DFT results

Pb₂AlBiO₆ (Fm3̄m, cubic) / GLLB-SC / calculated smallest direct gap: 1.720 eV
Mg₂Co₃Ni₃C₂ (Pmmm, orthorhombic) / PET-OMat-S (machine-learned potential) / shear modulus (Hill average): 83.93 GPa / Young's modulus (Hill average): 218.7 GPa / Poisson's ratio (Hill average): 0.303 / longitudinal speed of sound in a polycrystal: 6.754 km/s / transverse speed of sound in a polycrystal: 3.590 km/s / elastic Debye temperature: 539.5 K